According to MACE-MPA-0 (machine-learned potential), Ba₂PrRuO₆ [No. 123] has a shear modulus (Hill average) of 58.48 GPa, a Young's modulus (Hill average) of 150.0 GPa, an elastic constant C11 of 201.7 GPa, an elastic constant C12 of 104.3 GPa, an elastic constant C13 of 59.11 GPa and an elastic constant C33 of 192.2 GPa.
At the MACE-MPA-0 (machine-learned potential) level, Ca₂ScAg₄Ge₃ [No. 115] shows a shear modulus (Hill average) of 21.51 GPa, a Young's modulus (Hill average) of 57.29 GPa, an elastic constant C11 of 76.23 GPa, an elastic constant C12 of 43.88 GPa, an elastic constant C13 of 46.18 GPa and an elastic constant C33 of 87.79 GPa.
According to rev-vdW-DF2, YOBr [No. 166] (at the lattice parameters of YOCl) has a shear modulus (Hill average) of 36.52 GPa, a Young's modulus (Hill average) of 95.13 GPa, an elastic constant C11 of 148.8 GPa, an elastic constant C12 of 64.85 GPa and an elastic constant C13 of 47.49 GPa.
At the rVV10 level, TeSe₂ [No. 5] shows a shear modulus (Hill average) of 15.96 GPa, a Young's modulus (Hill average) of 40.17 GPa and a Poisson's ratio (Hill average) of 0.259.